Calculated properties

At the TM level, CoPt6Al (P4/mmm) (remark: doubtful: it includes the strain energy of another functional's geometry) shows a formation energy of -0.36 eV/atom. At the r²SCAN level, Li4HfS4 (I-42m) shows a bulk modulus B of 26 GPa. According to rev-vdW-DF2, Hf4SnS7Se3 (P3m1) (+2.4% uniaxial strain along [11-20]) has an E(ε) − E(0) of 4.776 meV per atom and a uniaxial stress (+ tensile, − compressive) of 2.786 GPa. At the r2SCAN+D3(BJ) level, He (Im-3m) (at 2 GPa) shows a me* of 1.05 m_0. According to PBEsol, Ni3Cu5 (P4mm) (+2% uniaxial strain along [110], other dimensions held) has a DOS within ~0.2 eV of EF of 0.970 states/eV per atom, an E(ε) − E(0) of 3.547 meV per atom and a uniaxial stress (+ tensile, − compressive) of 5.537 GPa. At the PET-OMAD-S+D3(BJ) (machine-learned potential) level, InAl4AsPSb3 (P1) (P1 order with 60% unlike pairs) shows a relative energy E_rel (reference: Cm ordering) of 0.184 meV per atom. At the PET-OMAD-S (machine-learned potential) level, MgAu5Ag2 (I4/mmm) (-1.5% biaxial strain in the (100) plane) shows an E(ε) − E(0) of 3.377 meV per atom and an average in-plane stress (σxx + σyy)/2 (tensile > 0) of -2.257 GPa. At the PET-OMat-S (machine-learned potential) level, Mg2Hg2ZnS5 (R3m) shows a second-order elastic constant C44 of 17.45 GPa, a polycrystalline Poisson's ratio ν (Hill average) of 0.340, a longitudinal acoustic velocity (polycrystalline average) of 4.144 km/s, a transverse sound velocity vt of the polycrystalline aggregate of 2.040 km/s and a Debye temperature ΘD from the average sound velocity of 236.3 K. At the r²SCAN level, NpO2 (Fm-3m) shows a net magnetization of 1.00 Bohr magnetons per atom. At the r2SCAN+rVV10 level, ordered SnTe0.25S1.75 (P3m1) (+3% biaxial strain in the (0001) plane, other dimensions held) shows a me* of 0.48 m_0. At the HSE12s level, Re2CrMn3 (R-3m) shows a volume per atom of 11.6 Å³ per atom. At the HSE06 level, Pb2AlTaO6 (P4/mmm) (P4/mmm order with 33% unlike pairs) shows a volume per atom of 12.2 Å³ per atom. According to LDA, Mg2Cu3ZnO6 (Pm) (remark: doubtful: a missing or small moment may come from starting with too little spin, or none) has a computed VBM–CBM gap of 0.00 eV. At the r²SCAN level, CdPb3Se2Te2 (R3m) (on the lattice of MgPb3Se2Te2) shows a harmonic mean of the directional hole effective masses of 0.296 m_0. According to LAK, WIrNi4 (F-43m) has a DOS within ~0.2 eV of EF of 1.028 states/eV per atom. According to HSE06, BaHfAs2O8 (P-3m1) has a computed VBM–CBM gap of 5.83 eV.